DFT results

BEEF-vdW gives IrPt12Ga3 in P4/mmm an electronic density of states near the Fermi level (within about 0.4 eV) of 0.859 states/eV per atom.
PBEsol gives TiCo6Al6 in Immm an electronic density of states near the Fermi level (within about 0.4 eV) of 1.118 states/eV per atom, a spin polarization near the Fermi level of -29.45 % and a maximum local spin moment of 0.544 μ_B.
vdW-DF-cx gives Ti6TaAl5 in Cmmm an electronic density of states near the Fermi level (within about 0.4 eV) of 0.884 states/eV per atom.
HSE06 gives Mg2WN3 in C2/c an electronic density of states near the Fermi level (within about 0.4 eV) of 0.087 states/eV per atom.
SCAN+rVV10 predicts that Hf2MnNi3 in R-3m (FM configuration) has an electronic density of states near the Fermi level (within about 0.4 eV) of 0.707 states/eV per atom, a spin polarization near the Fermi level of -25.53 % and a maximum local spin moment of 2.962 μ_B.
r2SCAN+SOC gives Hf3Pd4Si4 in Immm (remark: doubtful: the average over energy may be far from the value at the Fermi level itself, and can even change the other way) an electronic density of states near the Fermi level (within about 0.4 eV) of 0.301 states/eV per atom.
r2SCAN predicts that Ti5Ru6 in Immm has an electronic density of states near the Fermi level (within about 0.4 eV) of 0.656 states/eV per atom.
LDA predicts that ScFeSb in P63mc (FM spin arrangement) has an electronic density of states near the Fermi level (within about 0.4 eV) of 1.097 states/eV per atom, a spin polarization near the Fermi level of -42.15 % and a maximum local spin moment of 1.350 μ_B.
PBEsol gives TiCr2Co9 in P4/mmm an electronic density of states near the Fermi level (within about 0.4 eV) of 1.175 states/eV per atom, a Hill-averaged shear modulus GH of 166.2 GPa, an E_VRH of 414.8 GPa, a C11 of 435.0 GPa, a C12 of 195.4 GPa and a C13 of 194.9 GPa.
SG4 predicts that Ti6MoCu in Pmmm has an electronic density of states near the Fermi level (within about 0.4 eV) of 1.369 states/eV per atom.
AM05 predicts that In4SeS in R-3m (at 2 GPa) has an electronic density of states near the Fermi level (within about 0.4 eV) of 0.346 states/eV per atom.
PBEsol predicts that PdPtNi2Si4 in P1 (P1 configuration, 67% heteroatomic pairs) has an electronic density of states near the Fermi level (within about 0.4 eV) of 0.304 states/eV per atom and a ΔE vs. Pm order of -1.582 meV per atom.